HfZnIn (space group P-6m2) | DFT (r2SCAN) | states at the Fermi level per eV per atom of its element (Hf 5d): 0.72 | states at the Fermi level per eV per atom of its element (Zn 3d): 0.012 | states at the Fermi level per eV per atom of its element (In 5s): 0.012 | states at the Fermi level per eV per atom of its element (In 5p): 0.095
Mg2Pt5Ge (space group Pbam) | DFT (r2SCAN) | mean Bader charge (Mg): 1.65 e | mean Bader charge (Pt): -0.78 e | mean Bader charge (Ge): 0.58 e